[GGA-PBE] Ge3SiO8 [No. 12], +1% uniaxial strain along [001]: electron effective mass = 0.26 m_e